Calculations on an O atom (bonded to 1 In, 1 Ga and 1 Zn; 2.65 Å from the defect) at an O vacancy holding two H (charge 0; as two H on metals; the missing O was bonded to 2 Ga and 1 Zn; nearest metals Ga at 1.9 Å, Zn at 2.1 Å, Ga at 2.5 Å, Ga at 3.1 Å and Zn at 3.4 Å) in glassy InGaZnO4 with HSE06 on r2SCAN geometries (remark: such values missed their lab check; a learned potential made the glass) yield a ¹⁷O quadrupole coupling C_Q (eQV_zz/h) of 5.11 MHz.